{"formula": "vanadium boride V3B4", "sg": "Immm, No. 71", "xc": "PBEsol + Boltzmann transport", "remark": "the same calculation in r2SCAN missed its lab check", "λ_a at 295 K, electron mean free path from (ρλ)_a/ρ_ph,a [nm]": 10.0, "electron mean free path λ along b at 295 K, from the ρλ product and the phonon-limited resistivity [nm]": 9.69, "electron mean free path λ along c at 295 K, from the ρλ product and the phonon-limited resistivity [nm]": 10.4, "current-weighted electron mean free path along the a axis at 295 K [nm]": 10.7, "b-axis electron mean free path at 295 K (current-weighted average) [nm]": 10.5, "c-axis electron mean free path at 295 K (current-weighted average) [nm]": 11.2}
{"formula": "CdCl2-type cobaltous chloride", "experimental value": "formation enthalpy -313 kJ/mol (CdCl2 type)", "xc": "RPBE//rev-vdW-DF2", "remark": "not checked against measurements; open d shells are described poorly without a U", "heat of formation [eV atom⁻¹]": -0.55}
{"formula": "indium gallium zinc oxide (InGaZnO4)", "sg": "P2/m, No. 10", "case": "complex formed by a Si-on-Ga substitution and an O interstitial, ordered cations, ground-state configuration in each charge state", "xc": "HSE06", "remark": "not checked against measurements", "relaxation volume of the defect with charge +1, electron chemical potential at the VBM [Å3]": 5.5, "relaxation volume in charge state +1 with the Fermi level at the conduction band minimum [Å3]": 9.2, "linear strain dependence of the formation energy under in-plane biaxial tension on (001), defect charge +1, Fermi level pinned at the valence band edge [meV/%]": 72, "dE^f/dε under [100] uniaxial tension, charge state +1, E_F = E_V [meV/%]": -18}
{"formula": "amorphous HfO2 surface with an OH density of 6.7 nm⁻²", "case": "reaction OH* + ethanedithiol → C2H5S2* + H2O (ethanedithiol = 1,2-ethanedithiol), 1.19 nm² surface unit cell, gas-phase pressure of 10 Pa", "xc": "transition-state theory on ωB97M-V//r2SCAN+rVV10", "remark": "r2SCAN+rVV10 missed its lab check on sticking probabilities; a lower path may exist; one patch of a glass that a learned potential made; the product isn't quite the equation's", "log10 of the net rate per site in s⁻¹ at 150 °C, ignoring competing reactions": 3.7, "log10 of the net rate per site in s⁻¹ at 250 °C, ignoring competing reactions": 3.3, "log10 of the net rate per site in s⁻¹ at 350 °C, ignoring competing reactions": 2.7, "log10 of the net rate per site in s⁻¹ at 450 °C, ignoring competing reactions": 2.3}
{"formula": "cobalt monoaluminide (CoAl)", "sg": "Pm-3m, No. 221", "case": "freestanding nanowire (growth direction [110], diameter 0.46 nm), wire stoichiometry Al3Co3, 6 atoms in the 1D unit cell, temperature 300 K, axial current flow", "xc": "r2SCAN on rescaled PBEsol geometries", "remark": "not checked against measurements; partly reconstructed from the ideal cut", "conductance in the ballistic limit [G₀]": 1.20, "Sharvin conductance per unit area [×10¹⁵ S/m²]": 0.551, "(G_bal/A)/(G_bal/A)_bulk": 1.45, "σ/σ_bulk in the constant relaxation time approximation with τ = τ_bulk": 2.26, "majority-spin fraction of the ballistic conductance [%]": 100}
{"formula": "gaseous MoCpBr", "case": "name: bromo(cyclopentadienyl)molybdenum", "xc": "binary-encounter-Bethe (BEB) theory on Hartree-Fock orbitals with an ωB97M-V threshold", "remark": "not checked against measurements; Hartree-Fock's electronic state may differ from DFT's", "total ionisation cross section σ_ion for 50 eV electrons [Å²]": 19.0, "total ionisation cross section σ_ion for 70 eV electrons [Å²]": 19.7, "total ionisation cross section σ_ion for 100 eV electrons [Å²]": 19.0, "total ionisation cross section σ_ion for 200 eV electrons [Å²]": 14.9, "total ionisation cross section σ_ion for 500 eV electrons [Å²]": 8.64, "total ionisation cross section σ_ion for 1000 eV electrons [Å²]": 5.22}
{"formula": "bare molybdenum(110)", "case": "TaCl5 adsorbed on a full inhibitor layer of aniline (bound by aniline → C6H6N* + ½ H2; 2.6 per nm²), 1.54 nm² surface unit cell, gas-phase pressure of 10 Pa", "xc": "transition-state theory on r2SCAN+rVV10", "remark": "not checked against measurements; with estimated vibrations", "log10 θ_mol,eq (fractional, non-reactive) at 400 °C": -6.4}
{"formula": "hexagonal lanthanum sesquioxide", "case": "vacancy-assisted diffusion of substitutional Zn on La sites, path: the lowest for long-range travel within one plane, charge -4", "xc": "PBEsol", "remark": "the pair may not be bound; a rival form or path lies close; not checked against measurements", "activation volume for migration (positive when the barrier increases with pressure) [Å3]": 5.9, "rate of change of the diffusion barrier with equibiaxial tensile strain in the (001) plane [meV/%]": 116, "min. dE_m/dε over orientations (uniaxial stress ∥ [100], tensile ε > 0) [meV/%]": -4, "maximum strain derivative of the migration barrier over orientations, uniaxial stress along [100] (tensile strain positive) [meV/%]": 57}
{"formula": "AlHMe2 adsorbed on bare Si(100), with buckled dimers (p(2×2))", "case": "coverage 0.85 per nm², reacted: split into AlCH4 (on Si) and CH3 (on Si), 1 Al-C bond opened", "xc": "HSE06-D3//r2SCAN+rVV10", "remark": "the same calculation in r2SCAN+rVV10 missed its lab check; counts from the monomer, though the vapour can be largely dimers; other products may be lower", "energy change on reactive adsorption of the gas-phase molecule (negative if exothermic) [eV]": -3.10}
{"formula": "gaseous Al(CH3)2Br", "case": "10 Pa diluted in 100 Pa N2", "xc": "unimolecular rate theory on CCSD(T)//PBE0-D3(BJ)", "remark": "the same calculation in ωB97M-V missed its lab check on main-group rates", "log10 of the upper-bound overall first-order rate of one-step unimolecular decomposition in s⁻¹ at 100 °C": -30.1, "log10 of the upper-bound overall first-order rate of one-step unimolecular decomposition in s⁻¹ at 200 °C": -19.9, "log10 of the upper-bound overall first-order rate of one-step unimolecular decomposition in s⁻¹ at 300 °C": -13.3, "log10 of the upper-bound overall first-order rate of one-step unimolecular decomposition in s⁻¹ at 400 °C": -8.7, "T at which k_uni,max = 0.01 s⁻¹ (upper bound, all one-step unimolecular decomposition channels) [°C]": 630}
{"formula": "ZrO2/SiO2/Si(001)", "case": "Si atom (bonded to 1 H at 1.48 Å, 1 O at 1.66 Å and 2 Si at 2.31 to 2.33 Å; 0.6 Å into the Si from the Si/SiO2 interface at the channel's upper face) in a stack", "xc": "PBEsol ΔSCF on HSE06 geometries", "remark": "atoms' shifts narrowly missed their lab check; one small model of the interface; the frozen core made Si's shifts 12% too large in test molecules", "Si 2p core-electron binding energy shift (ΔCEBE), with the average inside the silicon set to zero [eV]": 0.85, "initial-state contribution to the Si 2p core-level shift relative to the mean line inside the Si [eV]": 0.24, "screening contribution to the Si 2p binding energy shift relative to the average in the interior of the Si layer [eV]": 0.61}
{"formula": "25 cat% Zr-doped t-HfO2 (P42/nmc) with dopants filling, one after another, neighboring cation layers normal to the polar-phase a axis", "case": "Hf24Zr8O64 supercell, zero stress", "xc": "HSE06", "remark": "not checked against measurements", "mean electronic dielectric constant": 4.54}